When the surface reaction Ir(CO)<sub>2</sub>_ads → Ir(CO)_ads + CO_ads at the Al/Ir-terminated (110) surface of IrAl is calculated with r²SCAN+rVV10//rev-vdW-DF2 (remark: this method puts whole depositions too far uphill), the ΔE<sub>r</sub> (each adsorbed species calculated separately) is 0.00 eV. When the aqueous conversion of [ReO2(O2)(OH)(H2O)] (roughly octahedral, singlet, ligand bound by 2 O) to [ReO3(HO2)] (tetrahedral, singlet, ligand bound by 1 O, protonated at O) (balanced by liquid water; ligand, in any protonation state: peroxide) is calculated with PBE0-D3(BJ)/SMD//B3LYP-D4 with no outer waters (remark: not checked against measurements), the standard Gibbs energy change at 25 °C is -10.8 kJ/mol.